At the r²SCAN+rVV10 level, a Hf atom (bonded to 4 Cl, and to F of the surface) of intact adsorbed HfCl4 on Si(100)-(2×1), with one F on each dimer atom (coverage 0.85 per nm²) (remark: at best metastable, as a reacted form is lower) shows a shortest bond length Hf-Cl of 2.29 Å, a longest bond length Hf-Cl of 2.34 Å, a bond length Hf-F (to the surface) of 2.49 Å and a height above the adsorbate-free surface's top heavy atom of 1.6 Å.
At the hybrid DFT (HSE06) level, the H-O pair (H<sub>i</sub>–O<sub>i</sub>) in monoclinic IGZO (P2/m) (row-wise ordering of Ga and Zn, pseudo-C1 defect with charge q = 0 and electron spin S = 1/2) (remark: this charge is never the stable one) shows a net spin on all the Ga atoms of -0.01 electrons, a net spin on all the H atoms of 0.00 electrons, a net spin on all the In atoms of 0.00 electrons, a net spin on all the O atoms of 1.00 electrons and a net spin on all the Zn atoms of 0.01 electrons.
According to LC-ωPBE-D3(BJ)/SMD//B3LYP-D4, the SiF<sub>3</sub>-OAs(OH)<sub>2</sub> + HF reaction (aqueous, Si-O cleavage, As-doped oxide cluster model) (1 M etchant, 3 more waters treated explicitly, associative channel) (remark: this method missed its lab check) has a Gibbs energy of the fifth transition state relative to the separated reactants (Si-O breaks, 25 °C) of 16.2 kJ/mol and a Gibbs energy of the product complex relative to the separated reactants (25 °C) of -16.7 kJ/mol.
According to DFT (r2SCAN), Ir substituting for Al at the metastable form of the coincidence interface of IrAl(110) with O-terminated α-quartz SiO2(0001) (antisite areal density 1/1.27 nm⁻², 10:6 coincidence-site supercell, twisted by 0°, with 1.4% and -0.6% strain on SiO<sub>2</sub>) (remark: this method missed its lab check; an idealized interface, with no sites tried inside the SiO2; the partner has distorted; the clean interface may be only metastable; the host has moments that may be an artifact; the conductor would break within itself first; the fracture surfaces are metastable; the bare oxygen-rich face may have a lower form) has a Rice-Wang change in the work of separation per antisite atom (negative if embrittling) (antisite atom on the IrAl fracture surface) of -0.69 eV and a change in the work of separation per area (antisite atom on the IrAl fracture surface) of -0.09 J/m².
At the r²SCAN ΔSCF on r²SCAN+rVV10 geometries level, a C atom (in C7H12HfN; bonded to 3 H and N; C-N 1.45 Å) of the adsorbed product of the step O-Hf(C5H5)(NMe2)2* + H2 → O-HfH(C5H5)(NMe2)* + HNMe2 (earlier: HfCp(NMe2)3 binds at O-H and loses NMe2 as HNMe2) on silanol-terminated SiO<sub>2</sub> (α-cristobalite, (101) face) with 4.9 single ≡Si–OH sites per nm² (surface coverage 0.61 nm⁻²) (remark: its lab check passed, but had no case like this; the product may have lower forms) shows a core-level C 1s binding energy (from the vacuum level of the adsorbate-free surface, calibrated to one measured line) of 291.00 eV.
According to hybrid DFT (HSE06), Ir substitutional at the W site of freestanding single-layer 2H-WS<sub>2</sub> (remark: such values missed their lab check) has a transition level above valence band (0/-1) of 1.61 eV, a transition level below conduction band (0/-1) of 0.75 eV and a transition level relative to the vacuum level (0/-1) of -4.50 eV.
At the transition-state theory with Eckart tunneling on ωB97M-V//ωB97X-D3(BJ) level, the gas-phase reaction Hf(CH3O)(MeCp)2(CH3) + Si(NH2)4 → Hf(NHSi(NH2)3)(CH3O)(MeCp)2 + CH4 (second reactant: a molecular model of an amino group; surface modeled: silicon nitride) (remark: not checked against measurements) shows a log10 of the rate constant in cm³ molecule⁻¹ s⁻¹ (100 °C, high-pressure limit) of -26.8, a log10 of the rate constant in cm³ molecule⁻¹ s⁻¹ (200 °C, high-pressure limit) of -24.7, a log10 of the rate constant in cm³ molecule⁻¹ s⁻¹ (300 °C, high-pressure limit) of -23.2 and a log10 of the rate constant in cm³ molecule⁻¹ s⁻¹ (400 °C, high-pressure limit) of -22.2.
According to r²SCAN with spin–orbit coupling, orthorhombic GaNi<sub>2</sub>Y<sub>2</sub> (Immm) (structure optimized with r2SCAN, axes chosen so that c > b > a) has a ballistic conductance per area (across the (111) plane) of 0.548 ×10¹⁵ S/m².
At the rev-vdW-DF2 level, CH<sub>3</sub>C(C)CC(CH<sub>2</sub>)CH<sub>2</sub>/Ru(10-15) shows a shortest bond from adsorbate C to surface Ru of 2.06 Å and a longest C-C bond length within the adsorbate of 1.51 Å.
At the HSE06 on r²SCAN geometries level, 3C-SiC (F-43m) with Sb on 1.56% of the Si sites (7.6×10²⁰ cm⁻³) (periodic array of neutral dopants, at the undoped r2SCAN lattice, no spin-orbit coupling) (remark: not checked against measurements) shows a Fermi level above the conduction band edge of 0.431 eV.
At the DFT (r2SCAN) level, a single interstitial Ru atom in a-SiBCN:H with 8% H (for q = +1, averaged over cells with only the lowest-energy site of each counted) (remark: this method missed its lab check; the glass is a bond-switching model; the guest binds to a flaw of the glass in some cells; charge or spin leaves the guest in some cells) shows a distance from Ru to its nearest atom of 2.04 Å.
According to RPBE//rev-vdW-DF2, the reaction Al(CH3CH(CH2)CH3)3* + TiI4* → Al(CH3CH(CH2)CH3)3I* + TiI3* on Al-terminated Al3Ti(110) has an activation barrier from the separately adsorbed reactants of 0.08 eV.
According to DFT (r2SCAN), cleavage along the (110) plane of cubic carbon (Fd-3m) (bulk interplanar distance at the cut d = 1.26 Å) has a rigid separation energy (at a rigid opening of 1.05 Å) of 11.022 J/m², a rigid separation energy (at a rigid opening of 1.4 Å) of 12.924 J/m², a rigid separation energy (at a rigid opening of 1.9 Å) of 13.710 J/m², a rigid separation energy (at a rigid opening of 2.6 Å) of 13.974 J/m², a rigid separation energy (at a rigid opening of 3.6 Å) of 14.052 J/m² and a rigid separation energy (rigidly separated, far apart) of 14.055 J/m².
At the transition-state theory on ωB97M-V//r²SCAN+rVV10 level, (cyclopentadienyl)tris(dimethylamido)hafnium adsorbed on a full inhibitor layer of bis(dimethylamino)dimethylsilane (bound by SiMe2(NMe2)2 + H* → SiC4H12N* + C2H7N; 1.7 per nm²), less one molecule per cell, on amorphous HfO2 with 6.7 OH per nm² (1.19 nm² cell) (remark: not checked against measurements; one patch of a glass that a learned potential made; with estimated vibrations) shows a Arrhenius activation energy of molecular desorption (250 °C) of 1.47 eV, a log10 of the rate constant of molecular desorption in s⁻¹ (150 °C) of 1.6, a log10 of the rate constant of molecular desorption in s⁻¹ (250 °C) of 4.9 and a log10 of the rate constant of molecular desorption in s⁻¹ (350 °C) of 7.2.
According to r²SCAN+rVV10//rev-vdW-DF2, the reaction Ru(acac)2(CO)2(g) + 3/2 SiH3Cl(g) → RuSi(s) + 4/5 CH2CCCCH2(g) + 1/2 SiHCl3(g) + 2 CH3CHO(g) + 4 CO(g) + 17/5 H2(g) (acac: acetylacetonate) (remark: this method missed its lab check, putting depositions too far uphill) has an electronic reaction energy of 8.34 eV, a reaction free energy with each gas at 1 bar (200 °C) of 1.59 eV, a reaction free energy with each gas at 1 bar (300 °C) of 0.38 eV and a reaction free energy with each gas at 1 bar (400 °C) of -0.84 eV.
At the harmonic transition-state theory on RPBE//rev-vdW-DF2 level, AlH<sub>2</sub>I* dissociation to AlHI* + H* at the (110) surface of molybdenum (remark: an adsorbate has partly split) shows a log10 of the backward rate constant in s⁻¹ (300 °C, per site at unit coverages) of 13.1.